DFT results

* cubic perovskite CsHgF3, biaxially strained by -1.2% in the (001) plane: HSE06@PBE calculated band gap 2.50 eV
* Cd5HgS3Te3 (space group P3m1): DFT-PBE energy of formation -0.44 eV per atom
* HfMoCO (space group P3m1): PET-OMAD-S (machine-learned potential) volume 11.1 Å³ per atom
* Mg8SnSiGe2 (space group I4/mmm): DFT (LDA) (remark: without LO-TO splitting) top optical phonon 325 cm⁻¹
* YSc3InN5 (space group Cm): mBJ calculated smallest direct gap 2.104 eV
* ZnAl2P2I2 (space group P1): hybrid DFT (HSE06) (remark: doubtful: it includes the strain energy of another functional's geometry) energy relative to the C2 order with 50% unlike pairs 11.94 meV/atom
* Ti2PtNiSi4 (space group Pm), biaxially strained by +1% in the (010) plane: WC density of states within about 0.2 eV of the Fermi level 0.602 states/eV per atom
* SrMgO2 (space group Pnma): PBE+D4 mean electron mass 0.36 electron masses